Formula  Space group  Theory  Energy of mixing from Pd3Zn2O8 and Pt3Zn2O8 in the C2/m structure [meV/atom]
Pd2PtZn2O8  C2/m  PBEsol  -1.342